HSE06 at r2SCAN's lattice predicts that interstitial F (F_i) in indium gallium zinc oxide (InGaZnO4) (P2/m) (Ga and Zn ordered in rows, charge -1, Cs symmetry) has a F–Ga bond length at the defect of 1.958 Å.